- Nb3Al4 (I4/mmm): r²SCAN average volume per atom 16.8 Å³ per atom
- LiSb₃O₄Br₂ (Amm2, orthorhombic), (100) biaxial strain, ε = +1%: MACE-MPA-0 (machine-learned potential) average volume per atom 18.6 Å³ per atom